Crystal & Symmetry & System & Method & a [Å] & Doped-site bond distance d_avg, averaged over the 8 nearest neighbours [Å] & Change in cell volume per atom [%] \\
\hline
GaCuPdIr & F-43m & Sn on the Ga site, 1 out of 8 & r2SCAN & 6.025 & 2.666 & 1.521 \\